Simulation summary

We ran vdW-DF3-opt2 on Al6Si5 (space group R-3c) (at 20 GPa) (remark: doubtful: the gap is so narrow that the bands may be inverted) and found that its effective mass of electrons is 0.21 m_e.
We ran SCAN on Mg2O7P2 (space group P21/c) and found that its effective mass of electrons is 0.46 m_e.
We ran rVV10 on C6H6BFO2 (space group P21/c) (-1% biaxial strain in the (010) plane) and found that its effective mass of electrons is 2.69 m_e.
When Tl2O (space group R-3m) is calculated with rev-vdW-DF2 (remark: doubtful), the effective mass of electrons is 0.16 m_e.
We ran rSCAN on Ag2BeSSiTe3 (space group P1) (remark: doubtful) and found that its effective mass of electrons is 0.34 m_e.
When AlAsCsH (space group P3m1) (+2.4% biaxial strain in the (0001) plane, other dimensions held) is calculated with HSE06, the effective mass of electrons is 0.18 m_e.
We ran PBEsol on Cd3S2Se4Zn3 (space group P3m1) and found that its effective mass of electrons is 0.09 m_e.
We ran r2SCAN+rVV10 on ZnSnSi2O6 (space group R-3) and found that its effective mass of electrons is 1.21 m_e.
When Cs2AuH5 (space group I4mm) is calculated with PBEsol, the effective mass of electrons is 0.74 m_e.
We ran HSE06 on Al3Ga3S6Se2Te (space group Cm) (+3% biaxial strain in the (001) plane, other dimensions held) and found that its effective mass of electrons is 0.28 m_e.
When Ca2NbO6Sc (space group Fm-3m) is calculated with SCAN+rVV10, the effective mass of electrons is 0.60 m_e.
We ran HSE06 on KAg2PCl6 (space group R3) (+1% biaxial strain in the (0001) plane) and found that its effective mass of electrons is 0.96 m_e.
We ran PBEsol on Cs2HI (space group P4/mbm) (+1% biaxial strain in the (001) plane) and found that its effective mass of electrons is 0.60 m_e.
We ran PBEsol on H7Rb3Si (space group P4/mbm) (on the lattice of K3SiH7) (remark: doubtful) and found that its effective mass of electrons is 0.44 m_e.
We ran LDA on Al5InSb6 (space group Pm) (remark: doubtful: the result may have an error that comes from the set-up or the analysis) and found that its effective mass of electrons is 0.15 m_e.
We ran PBEsol on ordered Na0.5Li0.5PbCl3 (space group R3) and found that its effective mass of electrons is 1.34 m_e.
When an ultrathin sheet of SeSn is calculated with PBEsol (remark: doubtful), the effective mass of electrons is 0.09 m_e.
When InAlSb2 (space group R3m) (+2% biaxial strain in the (0001) plane) is calculated with r2SCAN, the effective mass of electrons is 0.05 m_e.
We ran LDA on As2BiCa4Mg2Sb (space group Cm) (-0.5% uniaxial strain along [001]) and found that its effective mass of electrons is 0.30 m_e.
When C4H10Se (space group P1) (+0.5% biaxial strain in the (010) plane) is calculated with r2SCAN+D3(BJ) (remark: doubtful), the effective mass of electrons is 1.08 m_e.
When HfS4Sn (space group P-3m1) is calculated with r2SCAN, the effective mass of electrons is 0.55 m_e.
When C5H11NO2 (space group P21/c) (at 2 GPa) is calculated with MGGAC (remark: doubtful), the effective mass of electrons is 3.49 m_e.
When BiS3Sc (space group P-1) (P-1 order with 75% unlike pairs) is calculated with WC, the effective mass of electrons is 0.95 m_e.
We ran MS2 on CO2 (space group Pa-3) and found that its effective mass of electrons is 0.71 m_e.
When ordered Sn0.5Ge0.5O2 (space group Cmmm) (-2.4% biaxial strain in the (100) plane) is calculated with PBEsol, the effective mass of electrons is 0.22 m_e.
We ran rVV10 on C4H5NO4S (space group P-1) (+2% biaxial strain in the (100) plane, other dimensions held) and found that its effective mass of electrons is 2.99 m_e.
When ordered Mg0.25Zn0.75Se0.25Te0.75 (space group P3m1) (on the lattice of MgCd3SeTe3) is calculated with M06-SX, the effective mass of electrons is 0.12 m_e.
We ran vdW-DF-cx on KLaO6Sn2 (space group P4/mmm) and found that its effective mass of electrons is 0.17 m_e.
We ran PBEsol on wurtzite CdTe (+4.5% shear strain between [0001] and [11-20]) and found that its effective mass of electrons is 0.06 m_e. In experiments on unstrained CdTe (zincblende, F-43m), the electron mass is 0.11 m_e (300 K).
We ran r2SCAN+D3(BJ) on S (space group P21/c) (-1% biaxial strain in the (010) plane) (remark: doubtful: the result may have an error that comes from the set-up or the analysis) and found that its effective mass of electrons is 2.03 m_e.
We ran BEEF-vdW on B-Ta2O5 (space group C2/c) (-2% biaxial strain in the (100) plane) and found that its effective mass of electrons is 2.06 m_e.
We ran mBJ on ordered Lu2Si1.5Ge0.5O7 (space group R-3m) and found that its effective mass of electrons is 0.50 m_e.